{"compound": "pristine (001) facet of m-HfO₂", "system": "Hf atom (bonded to 3 N and 5 C, and to 2 O of the surface) of intact adsorbed HfCp(NMe2)3, coverage 0.95 per nm²", "method": "r²SCAN+rVV10", "remark": "the surface is metastable, as it has a lower form; partly dissociated, with a bond stretched by over 18%; a bond of the surface opens", "length of the shortest hafnium–nitrogen bond [Å]": 2.12, "longest Hf-N bond distance [Å]": 2.52, "length of the shortest hafnium–carbon bond [Å]": 2.52, "longest Hf-C bond distance [Å]": 2.65, "shortest Hf–O_surf bond distance [Å]": 2.20, "maximum Hf–O bond distance to the substrate [Å]": 2.25}
{"compound": "AlN(10-10), with one OH on each top Al and one H on each top N", "system": "Hf atom (in C8H25HfN4; bonded to 4 N, and to 2 O of the surface) of reacted Hf(NMe2)4 (split into C6H18HfN3 (on O) and C2H7N (with H from the slab, with no bond to the surface)), coverage 1.08 per nm²", "method": "r²SCAN+rVV10", "remark": "the surface is metastable, as it has a lower form; other products may be lower", "length of the shortest hafnium–nitrogen bond [Å]": 2.07, "longest Hf-N bond distance [Å]": 2.61, "shortest Hf–O_surf bond distance [Å]": 2.02, "maximum Hf–O bond distance to the substrate [Å]": 2.39, "height above the topmost non-hydrogen atom of the adsorbate-free surface [Å]": 1.7}